First-principles data

## PdAuSn₈ (C2), neutral missing Sn atom (v_Sn) (site 1 of 2), 30-atom cell, μi = μi(pure element)
DFT (PBE) results
ΔEf: 0.7 eV

## RbZn₄As₃ (P4/mmm), neutral Zn on the As site (Zn_As) (4-fold site), 32-atom cell, μi = μi(pure element)
PBEsol+D3(BJ) results
remark: doubtful: it includes the strain energy of another functional's geometry
ΔEf: 2.6 eV